Computed values

- rhombohedral ordered In₀.₂₅Ga₀.₇₅P₀.₇₅Sb₀.₂₅ (space group R3m): MACE-MPA-0 (machine-learned potential) shear modulus (VRH average) 21.53 GPa, polycrystalline Young's modulus (Hill) 57.46 GPa, c11 83.14 GPa, c12 31.02 GPa, c13 49.17 GPa, c33 111.3 GPa
- monoclinic Cs₂KTlF₄ (space group Cm): PET-MAD-S 1.6 (machine-learned potential) shear modulus (VRH average) 6.54 GPa, polycrystalline Young's modulus (Hill) 17.66 GPa, Γ-point frequency of the computational cell's topmost phonon branch 229.6 cm⁻¹, alloy formation enthalpy from the R3m parent compounds Cs₃TlF₄ and K₃TlF₄ 31.46 meV/atom, Poisson's ratio ν_H in the Hill approximation 0.349, longitudinal wave speed c_L in a polycrystal 2.390 km/s
- rhombohedral ordered Sn₀.₅Si₃Ge₂.₅C (space group R3m): MACE-MPA-0 (machine-learned potential) shear modulus (VRH average) 36.16 GPa, polycrystalline Young's modulus (Hill) 94.70 GPa, c11 137.0 GPa, c12 64.47 GPa, c13 47.94 GPa, c33 150.3 GPa
- CdZn4SeTe4 (space group Imm2): PBEsol shear modulus (VRH average) 22.28 GPa, polycrystalline Young's modulus (Hill) 58.30 GPa, Poisson's ratio ν_H in the Hill approximation 0.308, longitudinal wave speed c_L in a polycrystal 3.742 km/s, transverse acoustic velocity v_T in polycrystalline form 1.971 km/s
- tetragonal Ba₂ZnAl₇ (space group P-4m2): SevenNet-0 (machine-learned potential) shear modulus (VRH average) 11.72 GPa, polycrystalline Young's modulus (Hill) 32.27 GPa, c11 64.39 GPa, c12 22.82 GPa, c13 38.30 GPa, c33 70.48 GPa
- cubic MoNi₃ (space group Pm-3n): PBEsol shear modulus (VRH average) 43.04 GPa, polycrystalline Young's modulus (Hill) 122.2 GPa, relative energy vs. the I4/mmm polymorph 38.69 meV/atom, Poisson's ratio ν_H in the Hill approximation 0.419
- trigonal BaZn₂MgSi₂O₈ (space group P-3): rigid-ion Morse (force field) shear modulus (VRH average) 50.70 GPa, polycrystalline Young's modulus (Hill) 132.5 GPa, c11 222.3 GPa, c12 109.2 GPa, c13 53.64 GPa, c33 172.6 GPa
- monoclinic LaIn₂BiS₄ (space group P2/m): PET-OMat-S (machine-learned potential) shear modulus (VRH average) 18.14 GPa, polycrystalline Young's modulus (Hill) 47.30 GPa, Γ-point frequency of the computational cell's topmost phonon branch 243.5 cm⁻¹, Poisson's ratio ν_H in the Hill approximation 0.304, longitudinal wave speed c_L in a polycrystal 3.515 km/s, transverse acoustic velocity v_T in polycrystalline form 1.865 km/s
- monoclinic ordered SrPdAuSi₁.₅Ge₀.₅ (space group C2): PET-OMat-S (machine-learned potential) shear modulus (VRH average) 36.65 GPa, polycrystalline Young's modulus (Hill) 95.75 GPa, Γ-point frequency of the computational cell's topmost phonon branch 324.5 cm⁻¹, alloy formation enthalpy from the I-4m2 parent compounds SrPdAuSi₂ and SrPdAuGe₂ -0.926 meV/atom, Poisson's ratio ν_H in the Hill approximation 0.306, longitudinal wave speed c_L in a polycrystal 4.090 km/s
- LaPdAgGa2 (space group I-4m2): SevenNet-l3i5 (machine-learned potential) shear modulus (VRH average) 17.88 GPa, polycrystalline Young's modulus (Hill) 49.98 GPa, c11 97.21 GPa, c12 67.91 GPa, c13 75.84 GPa, c33 101.6 GPa
- tetragonal SrAcGaO₄ (space group I4mm): SevenNet-0+D3(BJ) (machine-learned potential) shear modulus (VRH average) 63.87 GPa, polycrystalline Young's modulus (Hill) 167.0 GPa, c11 217.9 GPa, c12 85.20 GPa, c13 113.9 GPa, c33 248.4 GPa
- tetragonal LiCu₂VSe₄ (space group P-42m): PET-OMAD-S (machine-learned potential) shear modulus (VRH average) 9.76 GPa, polycrystalline Young's modulus (Hill) 25.60 GPa, c11 65.95 GPa, c12 13.26 GPa, c13 6.53 GPa, c33 33.17 GPa
- cubic La₂AuGe (space group Fm-3m): SevenNet-l3i5 (machine-learned potential) shear modulus (VRH average) 13.93 GPa, polycrystalline Young's modulus (Hill) 39.05 GPa, c11 76.28 GPa, c12 60.82 GPa, c44 20.66 GPa, Poisson's ratio ν_H in the Hill approximation 0.401
- monoclinic Rb₂YScS₄ (space group P2/m): MACE-MPA-0 (machine-learned potential) shear modulus (VRH average) 26.68 GPa, polycrystalline Young's modulus (Hill) 66.12 GPa, Poisson's ratio ν_H in the Hill approximation 0.239, longitudinal wave speed c_L in a polycrystal 4.769 km/s, transverse acoustic velocity v_T in polycrystalline form 2.792 km/s, Θ_D (elastic) 310.1 K
- TiTa2Nb3N6 (space group P3m1): PET-OMat-S (machine-learned potential) shear modulus (VRH average) 207.5 GPa, polycrystalline Young's modulus (Hill) 509.7 GPa, c11 583.9 GPa, c12 175.2 GPa, c13 139.8 GPa, c33 742.9 GPa
- monoclinic NaTlCdTe₂ (space group C2/m): PET-OMAD-S (machine-learned potential) shear modulus (VRH average) 9.27 GPa, polycrystalline Young's modulus (Hill) 24.31 GPa, Poisson's ratio ν_H in the Hill approximation 0.312, longitudinal wave speed c_L in a polycrystal 2.346 km/s, transverse acoustic velocity v_T in polycrystalline form 1.227 km/s, Θ_D (elastic) 128.6 K
- hexagonal HfMoSi (space group P-62m): PET-OMAD-S (machine-learned potential) shear modulus (VRH average) 91.41 GPa, polycrystalline Young's modulus (Hill) 234.3 GPa, c11 302.9 GPa, c12 118.2 GPa, c13 132.8 GPa, c33 242.3 GPa
- TlGeSbCl6 (space group P312): PET-OMat-S (machine-learned potential) shear modulus (VRH average) 4.56 GPa, polycrystalline Young's modulus (Hill) 12.38 GPa, c11 25.88 GPa, c12 17.27 GPa, c13 10.00 GPa, c33 14.21 GPa
- tetragonal MgAg₂Sn (space group P4/mmm): PET-OMAD-S (machine-learned potential) shear modulus (VRH average) 23.14 GPa, polycrystalline Young's modulus (Hill) 62.66 GPa, c11 108.2 GPa, c12 45.66 GPa, c13 57.28 GPa, c33 106.7 GPa
- cubic Mg₃PCl₃ (space group Pm-3m): PBEsol shear modulus (VRH average) 37.57 GPa, polycrystalline Young's modulus (Hill) 92.35 GPa, c11 113.3 GPa, c12 28.55 GPa, c44 34.68 GPa
- orthorhombic BaCaCdAg (space group Amm2): PET-OMAD-S (machine-learned potential) shear modulus (VRH average) 9.82 GPa, polycrystalline Young's modulus (Hill) 25.80 GPa, Poisson's ratio ν_H in the Hill approximation 0.314, longitudinal wave speed c_L in a polycrystal 2.653 km/s, transverse acoustic velocity v_T in polycrystalline form 1.381 km/s, Θ_D (elastic) 144.8 K
- rhombohedral FrFeF₆ (space group R-3m): PBEsol shear modulus (VRH average) 5.07 GPa, polycrystalline Young's modulus (Hill) 13.47 GPa, c11 22.83 GPa, c12 9.65 GPa, c13 5.68 GPa, c33 30.13 GPa
- monoclinic ordered Mg₀.₅Hg₀.₅MnTe₂ (space group Pm): PET-OMat-S (machine-learned potential) (remark: not the ground state) shear modulus (VRH average) 11.82 GPa, polycrystalline Young's modulus (Hill) 31.95 GPa, Poisson's ratio ν_H in the Hill approximation 0.351, longitudinal wave speed c_L in a polycrystal 3.151 km/s, transverse acoustic velocity v_T in polycrystalline form 1.508 km/s, Θ_D (elastic) 156.2 K
- trigonal Ti₂TaMo₃ (space group P3m1): MACE-MPA-0 (machine-learned potential) shear modulus (VRH average) 57.40 GPa, polycrystalline Young's modulus (Hill) 156.9 GPa, c11 276.8 GPa, c12 161.5 GPa, c13 165.1 GPa, c33 237.9 GPa